Calculated properties

## ZrAg5O3 (P31m, No. 157)
SevenNet-0 (machine-learned potential) results
remark: without LO-TO splitting
highest phonon wavenumber at q = 0 (without LO–TO splitting): 641 1/cm

## AuH4WNS4 (I-4), on the lattice of AgH4WNS4
HSE06+D3(BJ) results
remark: without LO-TO splitting
highest phonon wavenumber at q = 0 (without LO–TO splitting): 3412 1/cm

## CdZnHg2STe3 (Amm2, No. 38), under biaxial strain of -0.8% in the (001) plane
PET-OMat-S (machine-learned potential) results
remark: without LO-TO splitting
highest phonon wavenumber at q = 0 (without LO–TO splitting): 214 1/cm

## WAlO4 (Cmmm, No. 65), under biaxial strain of +2.4% in the (010) plane
DFT (PBEsol) results
remark: without LO-TO splitting
highest phonon wavenumber at q = 0 (without LO–TO splitting): 818 1/cm